[r²SCAN] SrBaSeTe in #160: formation enthalpy = -2.21 eV per atom
[r²SCAN] InFeMn6O2 in #225: lattice parameter a = 8.199 angstrom, density = 6.415 g/cm3, mean nearest-neighbour distance = 2.220 angstrom, minimum distance from In to its nearest neighbors = 2.899 angstrom, first-shell In bond distance (max.) = 2.899 angstrom
[r²SCAN] Cu2NiIr in #12, +1% biaxial strain in the (100) plane: first-shell Ni bond distance (max.) = 2.593 angstrom, lattice strain perpendicular to the (100) planes = -0.742 %
[rSCAN] BeK4AsP in #160: formation enthalpy = -0.52 eV per atom